DFT results

Calculations on intermetallic LaAu4Pb3 [P4/mmm] with HISS yield a theoretical band gap of 0.0 eV. With evGW0@r2SCAN, we obtain for BTe3O3F15 [P63/m] (-1.5% biaxial strain in the (0001) plane) a theoretical band gap of 9.7 eV. With GGA-PBEsol, we obtain for PrCuO3 [R-3c] (+3.38% shear strain between [11-20] and [0001]) a theoretical band gap of 0.0 eV. Calculations on lead zinc tungstate [I4/m] with HSE06 yield a theoretical band gap of 3.4 eV. With CAM-B3LYP, we obtain for ordered Zr0.5Hf0.5S1.75Se0.25 [Cm] a theoretical band gap of 3.7 eV. With HSE06, we obtain for BaGe3Te4 [Pm] (ε_biax = +0.75% in the (100) plane) a theoretical band gap of 0.9 eV. With PBEsol+U, we obtain for CmCl3 [P6_3/m] (shear strain of +2.4% between the [11-20] and [1-100] directions) a theoretical band gap of 4.1 eV. With sX-LDA, we obtain for Ba3FeSn2O9 [P-3m1] a theoretical band gap of 0.0 eV. Calculations on intermetallic Ag2Cu4Pt [Imm2] with optPBE-vdW yield a theoretical band gap of 0.0 eV. With r2SCAN+D4, we obtain for 8H-ZnS [P63mc] (+2.4% biaxial strain in the (11-20) plane) a theoretical band gap of 2.3 eV. When unstrained ZnS (8H, P63mc) is measured, the band gap is 3.83 eV. Calculations on WMo3O8 [Immm] (on the lattice of WTi3O8) with PBEsol+DMFT yield a theoretical band gap of 0.0 eV. With PBEsol+D3, we obtain for Al5GaN5As [P1] (under biaxial strain of +2.4% in the (001) plane, other dimensions fixed) a theoretical band gap of 0.6 eV. With DD-r2SCANH, we obtain for C6H9N5Pd [P-1] (under 4 GPa pressure) a theoretical band gap of 5.8 eV. Calculations on PbAl2ZrO6 [R32] with GW (G0W0 from r2SCAN) yield a theoretical band gap of 4.0 eV. With HSE06, we obtain for ordered Cu2Zn0.5Cd0.5SnS4 [C2] a theoretical band gap of 1.4 eV. Calculations on lanthanum gold nitride (La3AuN3) [P4/mmm] (+0.75% [100] uniaxial strain) with r²SCAN yield a theoretical band gap of 0.0 eV. Calculations on intermetallic Co2Cu3NiAl6 [Pm] (uniaxial ε_[001] = +4.5%, ε_⊥ = 0) with WC yield a theoretical band gap of 0.0 eV. With HSE06, we obtain for Na2AgBiS4 [I-4] a theoretical band gap of 1.6 eV. Calculations on scandium iridium cobalt germanide (ScIrCoGe) [F-43m] (under 10 GPa pressure) with SCAN+rVV10 yield a theoretical band gap of 0.0 eV. Calculations on C2H6O6 [P2_1/c] (under 1.5 GPa pressure) with LDA yield a theoretical band gap of 3.6 eV. With HSE06, we obtain for intermetallic NbAl5 [R32] a theoretical band gap of 0.0 eV. With HSE06, we obtain for FePO [P2_1/c] (remark: doubtful) a theoretical band gap of 1.6 eV. With LDA, we obtain for CH7Ga3O [P-1] a theoretical band gap of 2.5 eV. Calculations on intermetallic TaNiPt [C2/m] with HSE06 yield a theoretical band gap of 0.0 eV. Calculations on nickel (+1.5% [111] uniaxial strain) with BLYP yield a theoretical band gap of 0.0 eV. As measured, unstrained Ni (Fm-3m) has a band gap of 0 eV (a metal, no gap). Calculations on strontium chromium tantalum oxide (Sr2CrTaO6) [P4/mbm] (alternating spin-up and spin-down (100) planes) with B1WC yield a theoretical band gap of 1.8 eV. With WC, we obtain for lead carbonate [R32] a theoretical band gap of 3.1 eV. In the lab, PbCO3 (Pnma) shows a band gap of 4.4 eV. With LDA, we obtain for PbHg2Se2Te [P3m1] a theoretical band gap of 0.0 eV. With HSEsol, we obtain for IrRuNi4Al6 [I4mm] a theoretical band gap of 0.0 eV. With r²SCAN, we obtain for intermetallic ZnCu2Ag [P4/mmm] a theoretical band gap of 0.0 eV. With M06-2X, we obtain for PbCdSTe [R3m] a theoretical band gap of 3.2 eV. With GGA-PBEsol, we obtain for ordered Hf0.25Ti0.25Zr0.5TaGe [P4mm] (-2% [100] uniaxial strain) a theoretical band gap of 0.0 eV.